First-principles data

Compound & Symmetry & Case & Theory & Strain normal to the (11-20) plane [%] \\
\hline
Sc$_4$SeTe$_2$ & #166 & under biaxial strain of -1% in the (11$\bar{2}$0) plane & DFT (PBEsol) & 0.800 \\